* MoB2 [P63/mmc], at 4 GPa: DFT (PBEsol) unit-cell parameter a 2.985 angstrom, lattice constant c 13.83 angstrom, ρ 7.317 g/cm³, mean nearest-neighbour distance 1.921 angstrom, d_min(B–first shell) 1.724 angstrom, longest B bond length in the first coordination shell 1.837 angstrom [observed: MoB2 (phase not stated) at ambient pressure: density = 7.78 g/cm³ (X-ray density from lattice constants)]
* HfTiO4 [Cm], -2% uniaxial strain along [010]: DFT (PBE) unit-cell parameter a 12.99 angstrom, lattice parameter b 3.817 angstrom, lattice constant c 6.854 angstrom, ρ 5.959 g/cm³, mean nearest-neighbour distance 1.909 angstrom, d_min(O–first shell) 1.738 angstrom [observed: unstrained HfTiO4 (Pbcn): density = 7.21 g/cm³]
* CV2 [P-3m1]: DFT (PBEsol) unit-cell parameter a 2.861 angstrom, lattice constant c 4.481 angstrom, ρ 5.953 g/cm³, mean nearest-neighbour distance 2.006 angstrom [observed: a = 2.9, c = 4.587 Å (Mo2C type), density = 5.75 g/cm³ (Mo2C type, x-ray)]
* MoRu [P-6m2], at 7.5 GPa: r2SCAN meta-GGA unit-cell parameter a 2.730 angstrom, lattice constant c 4.393 angstrom, ρ 11.54 g/cm³, mean nearest-neighbour distance 2.703 angstrom, d_min(Ru–first shell) 2.703 angstrom, longest Ru bond length in the first coordination shell 2.730 angstrom